When the initial uptake of tetraisopropoxohafnium after the inhibitor acetic acid (100 Pa; a layer with a one-molecule gap in each cell wherever it stays) on bare W(110) versus amorphous Si3N4 with 4.3 NH2 and 4.3 NH per nm² (precursor at 10 Pa) is calculated with transition-state theory on r2SCAN+rVV10 (no better than guessing on published processes) (remark: this method missed its lab check on sticking probabilities; first steps on ideal surfaces, not a film's selectivity; one patch of a glass that a learned potential made; the slab has a lower form; this approach missed its lab check on selectivity; uptake on W(110) is rough), the log10 of the uptake rate on W(110) over that on Si3N4 (150 °C) is -21.1, the log10 of the uptake rate on W(110) over that on Si3N4 (250 °C) is -17.1 and the log10 of the uptake rate on W(110) over that on Si3N4 (350 °C) is -14.4.